DFT results

formula  space group  case  method  remark  result
V$_{5}$CuFe$_{4}$  P4/mmm  -  PBEsol  -  enthalpy of formation -0.1 eV atom⁻¹
TiNi$_{5}$  Cmmm  -0.75% biaxial strain parallel to (001)  r²SCAN  -  longest Ti bond length in the first coordination shell 2.534 Å; out-of-plane strain ε$_{⊥}$ for the (001) orientation 0.924 %
FrK$_{2}$Ag$_{3}$Sb$_{2}$  R$\bar{3}$m  -  PET-MAD-S 1.6 (machine-learned potential)  -  enthalpy of formation -0.4 eV atom⁻¹
Ti$_{2}$CoPtSi$_{2}$  R3m  -  LDA  doubtful: it includes the strain energy of another functional's geometry  enthalpy of formation -0.5 eV atom⁻¹
Mn$_{3}$Fe$_{2}$Pt  P3m1  -  r²SCAN  not the ground state  elastic stiffness c13 37.33 GPa; elastic stiffness c33 262.7 GPa; elastic stiffness c44 37.88 GPa; maximum local spin moment 3.901 Bohr magnetons; Poisson's ratio (Voigt–Reuss–Hill average) 0.326; isotropic aggregate V$_{P}$ 4.187 km s⁻¹
MgFeSn2O6  R3  -  MS0  doubtful: it includes the strain energy of another functional's geometry  enthalpy of formation -1.9 eV atom⁻¹
CoAu$_{5}$  Cmmm  -  PBEsol+DMFT  not the ground state  largest long-lived d-shell local moment in the paramagnetic state 1.840 Bohr magnetons; largest instantaneous d-shell magnetic moment 1.939 Bohr magnetons
GaS  Cmcm  -  LDA  -  reciprocal of the direction-averaged inverse hole effective mass 0.368 m_0
orthorhombic antiperovskite Ca$_{3}$SiO  Pnma  at a pressure of 1.5 GPa  HSE06  -  longest Si bond length in the first coordination shell 3.535 Å; volumetric change -2.233 %
Ti$_{2}$Mn$_{3}$Au  P6$_{3}$/mmc  -  r²SCAN  -  mean density of states in a window of roughly ±0.4 eV centred on E$_{F}$ 0.854 states/eV per atom; Hill-averaged shear modulus G$_{H}$ 70.31 GPa; Young's modulus E in the Hill approximation 189.7 GPa; elastic stiffness c11 330.9 GPa; elastic stiffness c12 188.8 GPa; elastic stiffness c13 144.7 GPa
TaCo$_{2}$Cu  Fm$\bar{3}$m  -  r²SCAN  -  enthalpy of formation 0.0 eV atom⁻¹
PdPt$_{6}$Ni$_{5}$  Immm  -  EAM (force field)  -  volume per atom 13 Å^3/atom
Sc$_{2}$AuSi$_{3}$  P$\bar{6}$m2  -  PET-MAD-S 1.6 (machine-learned potential)  doubtful: it relaxed to a cell whose proportions differ from the given one's by over 8%  Hill-averaged shear modulus G$_{H}$ 32.31 GPa; Young's modulus E in the Hill approximation 86.26 GPa; Poisson's ratio (Voigt–Reuss–Hill average) 0.335; isotropic aggregate V$_{P}$ 4.728 km s⁻¹; speed of sound (shear waves, polycrystal) 2.356 km s⁻¹; θ$_{D}$ from elastic constants 302.3 K
C$_{4}$H$_{4}$I$_{2}$HgN$_{2}$  C2/c  cell parameters taken from C$_{4}$H$_{4}$Br$_{2}$HgN$_{2}$  LDA  -  conduction-band effective mass 0.94 m_0
C$_{7}$H$_{3}$F$_{2}$N  P2$_{1}$/m  -  HSE06+D3  -  shortest H–neighbor distance in the first coordination shell 1.080 Å; longest H bond length in the first coordination shell 1.081 Å
Cs$_{2}$RbRuF$_{6}$  I4/m  -  optB88-vdW  doubtful: it includes the strain energy of another functional's geometry  enthalpy of formation -2.8 eV atom⁻¹
CuGeP2  I-42d  -  r²SCAN  -  volume per atom 19 Å^3/atom
KNaLiCu$_{3}$P$_{2}$  R3m  -  PET-MAD-S 1.6+D3(BJ) (machine-learned potential)  -  Hill-averaged shear modulus G$_{H}$ 24.13 GPa; Young's modulus E in the Hill approximation 61.45 GPa; elastic stiffness c11 70.71 GPa; elastic stiffness c12 33.97 GPa; elastic stiffness c13 32.23 GPa; elastic stiffness c33 68.43 GPa
ZrIr$_{2}$Au  P4/mmm  uniaxially strained by +2% along [001], zero transverse strain  r²SCAN  -  mean density of states in a window of roughly ±0.2 eV centred on E$_{F}$ 0.775 states/eV per atom; average band velocity magnitude at E$_{F}$ 3.288 10⁵ m/s; σ$_{uniaxial}$ (tensile > 0) 6.838 GPa
As$_{2}$S$_{2}$Se  R$\bar{3}$m  cell parameters taken from Sc$_{2}$S$_{2}$Se  rev-vdW-DF2  -  elastic stiffness c13 14.19 GPa; elastic stiffness c33 27.05 GPa; elastic stiffness c44 19.53 GPa; Poisson's ratio (Voigt–Reuss–Hill average) 0.195
WZrSiGe$_{3}$  C2  -  PBEsol  -  theoretical energy band gap 0.0 eV
MnRh$_{2}$WO$_{8}$  P2/m  -  HSE06  -  theoretical energy band gap 0.0 eV
In$_{3}$GaNAs$_{3}$  R3m  at a pressure of 4 GPa  AM05  -  mean density of states in a window of roughly ±0.2 eV centred on E$_{F}$ 0.118 states/eV per atom
Ba2GeSe2S2  P21/m  -  PBEsol  -  theoretical energy band gap 1.6 eV
Ba$_{3}$Fe$_{2}$SnO$_{9}$  P$\bar{3}$m1  -  M06-SX  -  total magnetic moment per atom 0.5 μ_B/atom
In2Ge  Fm-3m  -  PET-MAD-S 1.6 (machine-learned potential)  -  volume per atom 27 Å^3/atom
Ti$_{2}$SnP  P6$_{3}$/mmc  -  r²SCAN  -  enthalpy of formation -0.9 eV atom⁻¹
CeNi$_{2}$P$_{2}$  I4/mmm  -0.8% biaxial strain parallel to (100)  PET-OMat-S (machine-learned potential)  -  E(ε) − E(0) 1.577 meV/atom; mean biaxial stress (tension positive) -2.133 GPa
copper germanium telluride (Cu$_{2}$GeTe$_{3}$)  Cm  ordered, space group Imm2  r²SCAN  -  theoretical energy band gap 0.0 eV
Mg$_{4}$Li$_{3}$Ge  R$\bar{3}$m  -  SCAN  doubtful: it includes the strain energy of another functional's geometry  enthalpy of formation -0.1 eV atom⁻¹
Cs2AuAs  Cmcm  -  PBEsol+D3(BJ)  doubtful: it relaxed to a cell whose proportions differ from the given one's by over 8%; without LO-TO splitting  highest phonon wavenumber at q = 0 (without LO–TO splitting) 228 cm^-1
C$_{12}$H$_{24}$MnN$_{6}$O$_{2}$S$_{4}$  P2$_{1}$/c  at a pressure of 4 GPa  HSE06+D3(BJ)  -  maximum local spin moment 4.518 Bohr magnetons